Calculated properties

| Crystal | Case | Method | Remark | Initial-state C 1s core-level shift (CLS) in binding energy due to the defect for a single atom at 3.8 Å from its centre (lower in value of 2 inequivalent sites there) [eV] | Initial-state ΔBE(C 1s) due to the defect (single atom, higher ΔBE of 2 site types 3.8 Å from defect center) [eV] | Si 2p ΔBE due to the defect (initial state, single atom, r = 4.1 Å from the defect centre) [eV] | C 1s ΔBE due to the defect (initial state, single atom, r = 4.3 Å from the defect centre) [eV] | Si 2p ΔBE due to the defect (initial state, single atom, r = 4.8 Å from the defect centre) [eV] | C 1s ΔBE due to the defect (initial state, single atom, r = 5.9 Å from the defect centre) [eV] |
|---|---|---|---|---|---|---|---|---|---|
| SiO2 on the polar planes of SiC (4H polytype) | O vacancy with added 2 H (charge +2; 1.2 Å into the amorphous SiO2 from the interface at the Si face (0001) of 4H-SiC; nearest its centre are O at 1.2 Å, O at 2.1 Å and Si at 2.2 Å) in a stack | PBEsol on HSE06 geometries | atoms' shifts narrowly missed their lab check; one small model of the interface; the passivant doesn't stay bonded at the defect | 1.02 | 1.49 | 0.46 | 3.19 | 0.99 | 0.32 |